Calculated properties

| Formula | Symmetry | System | Theory | Electron affinity χ [eV] |
|---|---|---|---|---|
| ZrTiO4 | P21 | (001) surface, 10.2 Å film | GGA-PBEsol | 1.48 |
| In5P4Sb | Imm2 | (010) facet, 10.6 Å film | DFT-LDA | 4.39 |
| manganese sulfide (MnS2) | P6_3mc | ultrathin sheet, 2 layers | MS1 | 5.59 |
| CsClF | I4/mmm | (110) facet, 9.0 Å film | HSE06 hybrid DFT | 2.22 |
| BiAsS3 | Pnma | (010) facet, 7.5 Å film | HSE06 hybrid DFT | 3.82 |
| K2HSBr | P2_1/m | (010) facet, 7.2 Å film | HSE12s | 1.58 |
| K2HgSnSe4 | I-42m | (100) surface, 12.0 Å film | LAK | 3.58 |
| MgCdSSe | Pmn21 | (110) surface, 10.8 Å film | GGA-PBEsol | 4.09 |